Task: estimate the SevenNet-l3i5 (machine-learned potential) result for RuPt2Ni2Ga5 (P4mm, No. 99).
Answer: V/N 14 Å³/atom

Q: What does HSE06 hybrid DFT give for ZrTa3Pt2Ge4 (Cm) (+1% uniaxial strain along [001])?
A: The V/N is 17 Å³/atom.

Task: estimate the DFT (PBEsol) result for Ti2TaC (P63/mmc).
Answer: ρ_calc 8.604 g/cm³, mean NN distance 2.309 Å, a-axis lattice constant 2.969 Å, cell length c 14.60 Å and Ta-site bond length averaged over the 12 nearest neighbours 2.982 Å

Q: What does PBEsol+DMFT give for ZrNiSb (Cmcm, No. 63)?
A: The largest persistent d-electron local moment in the paramagnet is 0.049 μ_B, the largest instantaneous d-shell magnetic moment is 1.038 μ_B and the quasi-particle mass in units of the bare band mass is 1.089.

Q: What does HSE06+D3(BJ) give for C24H20ClNO2Se2 (P-1, No. 2)?
A: The ΔEf is 0.0 eV atom⁻¹.

Q: What does DFT (PBEsol) give for TaNi2Al3 (P4/mmm, No. 123)?
A: The ΔEf is -0.5 eV atom⁻¹.

Task: estimate the r2SCAN meta-GGA result for CsCl-type baria (remark: doubtful).
Answer: electron effective mass m* 0.46 m₀
Measurements on BaO (phase not stated) find an electron mass of 0.86 m_e (500 to 700 K, polaron, Hall mobility).

Q: What does DFT (PBEsol) give for Rb3NiO2 (P4_2/mnm, No. 136)?
A: The total magnetic moment per atom is 0.2 Bohr magnetons per atom.

Q: What does r2SCAN meta-GGA give for MoGa2 (P6222) (-1.5% biaxial strain in the (0001) plane)?
A: The a-axis lattice constant is 5.224 Å, the cell length c is 13.27 Å, the ρ_calc is 7.476 g/cm³, the mean NN distance is 2.632 Å, the shortest center-to-vertex distance in the Ga coordination polyhedron is 2.639 Å and the maximum distance from Ga to its first-shell neighbors is 3.077 Å.

Task: estimate the r2SCAN meta-GGA result for Al3O (P6_322, No. 182).
Answer: V/N 13 Å³/atom

Task: estimate the DFT (PBEsol) result for potassium cyanide (KCN) (R3m, No. 160) (external pressure of 5 GPa).
Answer: V/N 16 Å³/atom

Task: estimate the r2SCAN meta-GGA result for SnSSe (I212121).
Answer: computed smallest valence-to-conduction band gap at the same k-point 2.002 eV

Task: estimate the DFT-LDA result for CaAg2SnSe4 (I-42m, No. 121).
Answer: ΔEf -0.6 eV atom⁻¹

Task: estimate the DFT (PBEsol) result for Ga3Al2P2Sb3 (I-4m2, No. 119) (under +4.5% shear between [110] and [001]).
Answer: strain energy 6.988 meV/atom and shearing stress 1.980 GPa

Q: What does r2SCAN meta-GGA give for RhAl5 (P4/mmm, No. 123)?
A: The density of electronic states g(E) within roughly 0.2 eV on either side of the Fermi level is 0.312 states/eV per atom, the isotropic shear modulus μ (Hill approximation) is 49.10 GPa, the Hill-averaged Young's modulus is 128.8 GPa, the single-crystal elastic constant C11 is 187.2 GPa, the single-crystal elastic constant C12 is 91.22 GPa and the single-crystal elastic constant C13 is 83.17 GPa.

Task: estimate the WC result for Cu2CdO4 (I4_1/a, No. 88) (remark: doubtful: the gap is so narrow that the bands may be inverted).
Answer: electron effective mass m* 1.08 m₀

Q: What does DD-PBE0 give for dialuminium titanium pentaoxide (Al2TiO5) (Pnnm, No. 58)?
A: The computed Eg is 6.7 eV.

Task: estimate the MS1 result for Mg3Pt3Al2 (Immm, No. 71) (remark: doubtful: it includes the strain energy of another functional's geometry).
Answer: ΔEf -0.8 eV atom⁻¹

Q: What does HSE06+D3 give for arsenious sulfide (As2S3) (P-1, No. 2) (under biaxial strain of +1% in the (001) plane)?
A: The maximum distance from As to its first-shell neighbors is 2.267 Å and the strain along the (001) plane normal is -0.356 %.

Task: estimate the r2SCAN-L result for ZrTi4Se10 (P-3m1) (remark: doubtful: it includes the strain energy of another functional's geometry).
Answer: ΔEf -1.3 eV atom⁻¹

Task: estimate the r2SCAN+rVV10 result for Mo3WTe8 (Imm2, No. 44).
Answer: maximum distance from Te to its first-shell neighbors 2.726 Å

Q: What does HSE06 hybrid DFT give for MgZnGa4O8 (Amm2, No. 38)?
A: The computed smallest valence-to-conduction band gap at the same k-point is 4.295 eV and the median optical transition energy is 11.69 eV.
Experiment gives Zn0.5Mg0.5Ga2O4 (alloy, spinel, Fd-3m) a band gap of 4.75 eV (single crystal).

Q: What does B3LYP give for zinc indium selenide (ZnIn2Se4) (P-42m, No. 111)?
A: The computed Eg is 1.9 eV.
Experimentally, ZnIn2Se4 (defect chalcopyrite, I-4) has a band gap of 1.82 eV (298 K).

Task: estimate the DFT (PBEsol) result for HfZrCSi (R3m, No. 160).
Answer: ΔEf -0.8 eV atom⁻¹